Simulation summary

a-HfO₂ slab with 6.7 surface OH per nm², reaction O-H* + Hf(NO3)4 → O-Hf(NO3)3* + HNO3 at a full inhibitor layer of aniline (bound by aniline + OH* → C6H6N* + H2O; 4.2 per nm²), slab cell with a surface area of 1.19 nm² by HSE06-D3(BJ)//r2SCAN+rVV10 (remark: not checked against measurements; a surface atom is drawn up, over an unknown barrier; one patch of a glass that a learned potential made) -> ΔE_r for non-interacting reactants going to non-interacting products 2.22 eV
bare W(110), reaction Mo(C6H6)2 → Mo(C6H6)* + C6H6* at a full inhibitor layer of butanethiol (bound by BuSH → C4H9S* + ½ H2; 6.1 per nm²), less one molecule per cell,, 1.48 nm² cell, gas at 10 Pa by transition-state theory on rev-vdW-DF2//r2SCAN+rVV10 (remark: not checked against measurements; from a constrained structure, not a true saddle; the inhibitors move aside, over an unknown barrier; the reference layer relaxed to a lower form; the top may be a constrained point on the way into the layer; with estimated vibrations) -> log k (base 10, k in s⁻¹) for the surface reaction from the adsorbed state at 250 °C -37.9
clean Ru(0001), reaction Hf(MeCp)2Me2 → C14H19Hf* + H* (by C-H scission; Hf(MeCp)2Me2 = dimethylbis(methylcyclopentadienyl)hafnium) at a full inhibitor layer of (dimethylamino)trimethylsilane (bound by SiMe3(NMe2) → SiC5H14N* + ½ H2; 1.9 per nm²), surface cell area 1.57 nm², p = 10 Pa by transition-state theory on rev-vdW-DF2//r2SCAN+rVV10 (remark: not checked against measurements; the inhibitors move aside, over an unknown barrier; with estimated vibrations) -> Arrhenius activation energy of the reaction from the adsorbed state at 250 °C 1.20 eV, log k (base 10, k in s⁻¹) for the surface reaction from the adsorbed state at 250 °C -0.3, log10 of the rate constant of the reverse reaction in s⁻¹ at 250 °C 6.8, log10 of the reaction probability per surface collision at 250 °C -13.5
amorphous SiO2 with 4.1 OH per nm², carrying the product of O-H* + Mo(MeCp)(CO)2(NO) → O-Mo(CO)2(NO)* + MeCpH, reaction Mo(CO)2(NO)* + H2 → MoH(CO)2(NO)* + H* (with that H on an atom that held the fragment), surface cell area 1.45 nm², p = 10 Pa by transition-state theory on HSE06-D3(BJ)//r2SCAN+rVV10 (remark: not checked against measurements; one patch of a glass that a learned potential made; the slab has a lower form; with estimated vibrations) -> log k (base 10, k in s⁻¹) for the surface reaction from the adsorbed state at 250 °C 4.6
clean TiN(100), reaction [C6H6N]* + InMe3 → Me* + [C6H6N]InMe2* (InMe3 = trimethylindium) at a full inhibitor layer of aniline (bound by aniline → C6H6N* + ½ H2; 4.5 per nm²), less one molecule per cell,, slab cell with a surface area of 1.78 nm² by r2SCAN+rVV10 (remark: not checked against measurements) -> transition-state energy relative to the separated reactants 0.11 eV, activation barrier relative to the adsorbed state 1.13 eV, adsorbed-product state energy with respect to the isolated reactants -0.63 eV